Calculated properties

* Nb2CN (P4/mmm): DFT (PBEsol) DOS within ~0.4 eV of EF 0.414 states/eV per atom
* hexagonal VMo3S8 (P-6m2, No. 187): rev-vdW-DF2 DOS within ~0.4 eV of EF 0.176 states/eV per atom, spin polarization P close to the Fermi level -15.39 %, largest local spin magnetic moment μ_spin 0.664 μ_B
* orthorhombic InB5As6 (Amm2, No. 38): revPBE DOS within ~0.4 eV of EF 0.092 states/eV per atom
* trigonal ZrWMo4N6 (P3m1, No. 156), at 4 GPa: DFT (PBEsol) DOS within ~0.4 eV of EF 0.407 states/eV per atom
* hexagonal Zr3Al3C5 (P6_3/mmc, No. 194): MS2 DOS within ~0.4 eV of EF 0.087 states/eV per atom
* rhombohedral Al8BC5 (R-3m, No. 166), -0.8% uniaxial strain along [0001]: DFT (PBEsol) (remark: doubtful) DOS within ~0.4 eV of EF 0.178 states/eV per atom
* trigonal WNb3S7Se (P3m1, No. 156), +1% biaxial strain in the (0001) plane: PBE+D3(BJ) (remark: doubtful) DOS within ~0.4 eV of EF 0.533 states/eV per atom
* rhombohedral CsSe2O6 (R-3m, No. 166), on the lattice of CsTe2O6: DFT (PBE) (remark: doubtful) DOS within ~0.4 eV of EF 0.248 states/eV per atom
* μ-Nb6Fe7 (R-3m), +1% biaxial strain in the (0001) plane: DFT (PBE) DOS within ~0.4 eV of EF 1.197 states/eV per atom, spin polarization P close to the Fermi level -7.02 %, largest local spin magnetic moment μ_spin 1.564 μ_B, E_strain 2.587 meV atom⁻¹, mean biaxial stress (tension positive) 3.341 GPa
* Sn3C2Ge (P63mc), +3% biaxial strain in the (11-20) plane, other dimensions held: DFT (PBEsol) DOS within ~0.4 eV of EF 0.228 states/eV per atom, mean biaxial stress (tension positive) 5.210 GPa
* hexagonal Nb2VN3 (P-6m2, No. 187): DFT (PBEsol) DOS within ~0.4 eV of EF 0.204 states/eV per atom
* hexagonal Mg14AgSb (P-6m2, No. 187), +2% uniaxial strain along [0001]: TPSS DOS within ~0.4 eV of EF 0.385 states/eV per atom
* orthorhombic Co3Pt2Cu3Al8 (Pmm2, No. 25), +2.4% biaxial strain in the (001) plane: r2SCAN meta-GGA DOS within ~0.4 eV of EF 0.289 states/eV per atom, spin polarization P close to the Fermi level -2.31 %, largest local spin magnetic moment μ_spin 0.920 μ_B
* ZrTaGe2 (Immm): PW91 DOS within ~0.4 eV of EF 0.463 states/eV per atom
* MnFe2Ni9 (P4/mmm): AM05 DOS within ~0.4 eV of EF 0.886 states/eV per atom, spin polarization P close to the Fermi level -38.71 %, largest local spin magnetic moment μ_spin 3.273 μ_B
* tetragonal VO2 (I4/m, No. 87): LDA+U DOS within ~0.4 eV of EF 0.365 states/eV per atom, spin polarization P close to the Fermi level 100 %, largest local spin magnetic moment μ_spin 1.114 μ_B
* rhombohedral SrSiSb (R3, No. 146): r2SCAN meta-GGA DOS within ~0.4 eV of EF 0.414 states/eV per atom
* tetragonal SrPdO2 (P4/mmm, No. 123): AM05 (remark: doubtful) DOS within ~0.4 eV of EF 0.504 states/eV per atom
* orthorhombic Hf3NbO8 (Amm2, No. 38): DFT (PBE) (remark: doubtful: the average over energy may be far from the value at the Fermi level itself, and can even change the other way) DOS within ~0.4 eV of EF 0.309 states/eV per atom
* monoclinic Pt3CoSi4 (P2_1/m, No. 11): DFT-LDA DOS within ~0.4 eV of EF 0.249 states/eV per atom
* orthorhombic NbWMo2Se8 (Pmm2, No. 25), +3% biaxial strain in the (010) plane: DFT-LDA (remark: doubtful) DOS within ~0.4 eV of EF 0.266 states/eV per atom
* geversite (PtSb2), +2% biaxial strain in the (001) plane: r2SCAN meta-GGA DOS within ~0.4 eV of EF 0.170 states/eV per atom, E_strain 14.91 meV atom⁻¹, mean biaxial stress (tension positive) 4.975 GPa
* monoclinic Li2FeO3 (C2/m, No. 12), +2% biaxial strain in the (001) plane, other dimensions held: DFT (PBEsol) DOS within ~0.4 eV of EF 0.416 states/eV per atom, largest local spin magnetic moment μ_spin 1.688 μ_B, E_strain 5.859 meV atom⁻¹, mean biaxial stress (tension positive) 6.231 GPa
* AuAg2CuIn12 (Pmm2), -1.6% biaxial strain in the (100) plane: r2SCAN meta-GGA DOS within ~0.4 eV of EF 0.318 states/eV per atom, mean biaxial stress (tension positive) -1.206 GPa
* tetragonal Cr3P (I-4, No. 82), +1% biaxial strain in the (001) plane: DFT-LDA (remark: doubtful: the average over energy may be far from the value at the Fermi level itself, and can even change the other way) DOS within ~0.4 eV of EF 1.027 states/eV per atom
* monoclinic Ni3Sb2PBr (C2, No. 5), +2.25% uniaxial strain along [100]: r2SCAN meta-GGA DOS within ~0.4 eV of EF 0.479 states/eV per atom
* trigonal AsAl3B2N6 (P3m1, No. 156), at 3 GPa: rev-vdW-DF2 (remark: doubtful) DOS within ~0.4 eV of EF 0.222 states/eV per atom
* trigonal NiCu7In4 (P-3m1, No. 164), at 12 GPa: DFT (PBEsol) DOS within ~0.4 eV of EF 0.246 states/eV per atom
* Mo3ReS8 (Imm2), -1.5% biaxial strain in the (010) plane, other dimensions held: GFN1-xTB (tight binding) (remark: doubtful: it relaxed to a cell whose proportions differ from the given one's by over 8%) DOS within ~0.4 eV of EF 0.228 states/eV per atom, E_strain 4.764 meV atom⁻¹, mean biaxial stress (tension positive) -2.860 GPa
* W2NbAl9 (P-1): DFT (PBEsol) DOS within ~0.4 eV of EF 0.261 states/eV per atom
* orthorhombic FeSb (Cmcm, No. 63), -0.8% biaxial strain in the (001) plane: DFT-LDA DOS within ~0.4 eV of EF 0.843 states/eV per atom, largest local spin magnetic moment μ_spin 1.694 μ_B
* orthorhombic HfTi3Si8 (C222, No. 21), +2% biaxial strain in the (001) plane, other dimensions held: WC DOS within ~0.4 eV of EF 0.356 states/eV per atom